Simulation summary

TS2 structure for aqueous-phase Ge–O scission of Ge(OH)3-OGe(OH)3 (a molecular model of GeO2) by the OH⁻ anion, 3 further explicit waters, etchant at 1 mol/L, associative path; at this point: Ge-O breaks by ωB97M-V/SMD//B3LYP-D4 => Ge-O Wiberg bond order (bond to the leaving group) 0.18, charge of the central Ge in Knizia's intrinsic atomic orbital scheme 1.73 e, intrinsic atomic orbital (IAO) charge of the departing oxygen -1.00 e
amorphous InGaZnO4 cooled from the melt at 270 K/ps, hydroxyl's O at an O vacancy holding two H (charge +2) by LAK ΔSCF on r²SCAN geometries (remark: a learned potential made the glass; some sites include a lasting rearrangement of the glass) => 1-sigma scatter of the oxygen 1s core-electron binding energy shift (ΔCEBE) across 8 sites 0.40 eV
clean copper (111) surface, ordered monolayer of the phosphonic acid C12H27O3P (R-PO(OH)2 → RPO3* + H2, R = dodecyl), Γ = 3.64 molecules nm⁻², 1/cell by r²SCAN+rVV10 on rev-vdW-DF2 geometries (remark: not checked against measurements) => grafting energy per molecule from the vapour onto the ungrafted surface (favourable when negative) -1.53 eV, bare-surface work function Φ0 4.95 eV
α-cristobalite SiO2(101) at a hydroxyl coverage of 4.9 nm⁻² (one OH per silanol Si), reaction O-InMe2* + NH2 → O-InMe(CH2)* + NH3 (hydrogen abstraction by a radical; following O-H* + InMe3 → O-InMe2* + CH4; the grafted In is bonded to one O and one OH of the surface), 1.63 nm² surface cell by RPBE//r²SCAN+rVV10 (remark: not checked against measurements; depends by tenths of an eV on whether the radical is hydrogen-bonded; depends on whether the radical takes a hydrogen bond) => E_act (adsorbed reactants → TS) 0.15 eV, energy of the activated complex with the isolated reactants taken as zero 0.29 eV, reverse barrier height measured from the adsorbed product state 0.48 eV, overall barrier height including desorption, max(Ej − Ei) over all states i and later states j 0.29 eV
polar orthorhombic (Pca21) HfO2 with Ba on 3.12% of the cation sites and compensating vacancies on 1.56% of the O sites, (001) film at 0% biaxial strain, one quasi-random Hf31BaO63 cell, uniform polarization reversal with the polar and spacer layers swapping roles by r²SCAN+rVV10 (remark: not checked against measurements) => transition-state energy for polarization switching, relative to the initial polar state 64.4 meV per formula unit, E_reversed − E_initial (dopants fixed in place) 30.5 meV per formula unit, Ps along c (ΔP/2) 49.3 μC/cm²
bare Co(0001) surface, surface Co atom (bonded to 9 Co, and to 2 F of the adsorbate; 0.2 Å above the adsorbate-free surface's top heavy atom; one of 2 alike) beside the adsorbed product of the step MoF6 → MoF5* + F*, θ = 1.19 nm⁻² by r²SCAN+rVV10 (remark: the product may have lower forms) => smallest bond length d(Co–Co) 2.44 angstrom, length of the longest cobalt–cobalt bond 2.57 angstrom, length of the shortest cobalt–fluorine bond to the adsorbate 2.03 angstrom, maximum bond length r_max(Co–F_ads) 2.20 angstrom
TiN(100) (clean surface), reaction [C4H7O]* + Hf(NMe2)4 → NMe2* + [C4H7O]Hf(NMe2)3* (Hf(NMe2)4 = tetrakis(dimethylamido)hafnium) at a full inhibitor layer of butanal (bound by butanal → C4H7O* + ½ H2; 5.6 per nm²), less one molecule per cell,, 1.78 nm² surface unit cell by r²SCAN+rVV10 (remark: not checked against measurements; an unconfirmed saddle) => transition-state level, with the zero of energy at the separated reactants 0.79 eV, surface reaction barrier starting from the adsorbed state 1.63 eV
non-crystalline In–Ga–Zn oxide with [In]:[Ga]:[Zn] = 4:2:3, Zn atom (bonded to 4 O; 3.51 Å from the defect) at an O vacancy (charge +2; the missing O was bonded to 2 In and 2 Ga; nearest metals Ga at 2.3 Å, In at 2.3 Å, Ga at 2.6 Å, In at 2.6 Å and In at 3.4 Å) by DFT (r2SCAN) (remark: such values missed their lab check; a learned potential made the glass) => C_Q(⁶⁷Zn) -20.9 MHz, asymmetry parameter of the nuclear quadrupole interaction 0.45
aqueous cleavage of the Si-Si bond of SiH2(OH)-SiH2BH3⁻ (a cluster model of boron-doped silicon) by water, 3 additional explicit water molecules, pure water, associative pathway, not the lowest one found by r²SCAN-D4/SMD//B3LYP-D4 (remark: this method missed its lab check) => largest free energy barrier at 25 °C measured from the reactants or any preceding minimum 163.3 kJ mol⁻¹
3C-carborundum [F-43m], Ru_C defect, charge q = 0, n_def = 1×10²⁰ cm⁻³ by r²SCAN + T-matrix and Boltzmann transport (remark: this method missed its lab check) => mean phonon-defect scattering rate at 2 THz (mass perturbation only) 0.82 ns⁻¹, mean phonon-defect scattering rate at 3 THz (mass perturbation only) 6.2 ns⁻¹, mean phonon-defect scattering rate at 4 THz (mass perturbation only) 39 ns⁻¹, mean phonon-defect scattering rate at 6 THz (mass perturbation only) 360 ns⁻¹, mean phonon-defect scattering rate at 8 THz (mass perturbation only) 92 ns⁻¹, mean phonon-defect scattering rate at 12 THz (mass perturbation only) 70 ns⁻¹
a-InGaO (In:Ga = 3:1), O atom (neighbours In at 2.18 Å (which has 5 O), In at 2.26 Å (6 O), In at 2.27 Å (5 O), In at 2.31 Å (6 O)), non-defective cell, melt-quench realization 2, spectrum broadened by 1 eV, photon energies calibrated using the experimental ZnO peak by LAK with a full core hole on r²SCAN geometries (remark: such values missed their lab check; a learned potential made the glass) => O K-edge absorption onset at a cross section of 0.25 Mb 531.08 eV, center of mass of the O K-edge XAS spectrum between 528 and 548 eV 538.14 eV, location of the 1st of 4 maxima in the O K-edge absorption cross-section 532.7 eV, O K-edge XAS peak position (peak 2 of 4) 536.7 eV, O K-edge absorption peak energy (3rd of 4 peaks) 544.3 eV, O K-edge NEXAFS peak position (4th of 4) 547.0 eV
β-Si3N4(0001) with 6.0 NH2 and 6.0 NH per nm², etch step (*N)2(*NH)Si(OH) + HF(g) + H2O(g) → (*N)2(*NH)SiF + H2O(g) + H2O(g) (HF replacing OH, with H2O as the proton's relay), 1.50 nm² cell by HSE06-D3(BJ)//r²SCAN+rVV10 => calculated electronic gap of the starting thin slab model, counting surface states 4.39 eV, highest occupied level of the slab relative to the vacuum level before reaction -5.08 eV, LUMO level of the slab before the etch step (E_vac = 0) -0.69 eV, calculated E_LUMO − E_HOMO of the reacted thin slab (surface states counted, any gas product removed) 4.30 eV, highest occupied energy level of the slab relative to vacuum after the reaction step and removal of any gaseous product -5.04 eV, lowest unoccupied eigenvalue of the reacted slab, referenced to the vacuum level, with no gas-phase products present -0.74 eV
bare Ru(0001), band of the antisymmetric Mo-F stretch of F bonded to Mo and Ru (one mode per cell) at the reacting site after the step MoF6 → MoF5* + F*, 1.0 nm² cell by r²SCAN+rVV10 (remark: such values missed their lab check in r2SCAN+rVV10; the product may have lower forms) => ω_harm 458 cm-1
dissociative electron attachment to gas-phase LaCl3(C2H4) yielding LaCl2(C2H4)⁻ + Cl by CCSD(T)//ωB97X-D3(BJ) (remark: not checked against measurements) => thermochemical onset at 0 K 3.04 eV
one Nb atom on free-standing monolayer 1H-MoSe2 with two neighbouring empty Se columns by RPBE on r²SCAN+rVV10 geometries (remark: not checked against measurements; a trap on the path costs more to leave; leaving the opening costs more) => permeation barrier across the sheet, referenced to the landing site 0.62 eV
unsupported (001) nanosheet comprising 6 cationic layers of m-HfO2 (P21/c), adsorbate density 2 HCl/26 Å² on each face by one-shot HSE06 on r²SCAN+rVV10 orbitals and geometries (remark: this method missed its lab check; sensitive to the arrangement of H; the k-mesh can miss a band edge) => ionisation energy I from bulk Ev (mean of top and bottom faces) 9.69 eV
H:Si0.5Ge0.5(100)-2×1 (two H per dimer, one on each atom), reaction Si-H* + SiH3(NiPr2) → Si-SiH3* + HNiPr2 (ligand exchange on a hydrogen-ended surface), surface cell area 1.22 nm² by rev-vdW-DF2//r²SCAN+rVV10 (remark: not checked against measurements; one random arrangement of the alloy) => adsorption energy prior to reaction, negative for binding -0.45 eV, reaction energy from separated reactants to separated products -0.06 eV
clean silicon (001) surface with a 2×1 reconstruction, reaction SiH2Br2(g) → SiH2Br* + Br* (dissociative adsorption; the two halves go to the two atoms of one dimer) at whichever two nearby dimer atoms give the lowest path (bare Si and bare Si), surface cell area 2.36 nm² by transition-state theory on HSE06-D3(BJ)//r²SCAN+rVV10 (remark: r2SCAN+rVV10 missed its lab check on barriers) => log10 of the reaction rate per free site in s⁻¹ from the gas at 1 Torr and 600 °C 4.4, log10 of the reaction rate per free site in s⁻¹ from the gas at 1 Torr and 800 °C 3.8, log10 of the reaction rate per free site in s⁻¹ from the gas at 1 Torr and 1000 °C 3.4
magnesium aluminum oxide spinel [Fd-3m], Be_Al defect by DFT (r2SCAN) => net atomic charge of Be from Bader analysis, defect charge state -1 1.79 e
w-CoO(0001) with a bridging OH density of 5.7 × 10¹⁴ cm⁻² (Co native oxide model), bis(ethylcyclopentadienyl)ruthenium adsorbed on a full inhibitor layer of acetylacetone (enol) (bound by Hacac + OH* → C5H7O2* + H2O; 2.8 per nm²), less one molecule per cell,, 1.40 nm² surface unit cell by rev-vdW-DF2//r²SCAN+rVV10 (remark: not checked against measurements; this method nearly closes the oxide's gap) => adsorption energy for molecular (undissociated) adsorption, negative if favorable -0.70 eV
amorphous Si44O66 cell representing SiOₓ at x = 1.5, reaction Si-O + HF → Si-F + H-O of one molecule with one Si-O bond, at one 1.65 Å bond picked for a low product, with the attacked Si bonded to 2 O and 2 Si, and the leaving O to 2 Si at an angle of 153° to the bond by r²SCAN on r²SCAN+rVV10 geometries (remark: barely checked against measurements; the glass is a bond-switching model; probably about 0.2 eV too low, to judge by coupled cluster on molecules) => transition-state energy relative to the gas-phase molecule and pristine glass 0.62 eV, Ea (from the molecule's lowest state next to the bond) 0.91 eV
acetic acid adsorbed on bare monoclinic ZrO2(-111), coverage 0.75 per nm², intact by r²SCAN+rVV10 (remark: at best metastable, as a reacted form is lower in r2SCAN+rVV10) => adsorption energy, defined as E(adsorbate/surface) − E(surface) − E(free adsorbate) -1.61 eV
cubic rhodium aluminide [Pm-3m], B hopping between interstitial positions, at the top of the highest barrier on the 3D diffusion pathway, 2 Al and 4 Rh neighboring B by DFT (r2SCAN) => partial charge on boron from Bader analysis -1.08 e, volume of the B atom's Bader basin 10.2 Å^3
clean molybdenum (110) surface, ordered monolayer of the carboxylic acid C5H10O2 (R-COOH → RCOO* + ½ H2, R = butyl), Γ = 4.09 molecules nm⁻², 2/cell by r²SCAN+rVV10 on rev-vdW-DF2 geometries (remark: not checked against measurements; a carboxylate has bent over, and binds through its carbon too) => grafting energy per molecule from the vapour onto the ungrafted surface (favourable when negative) -2.70 eV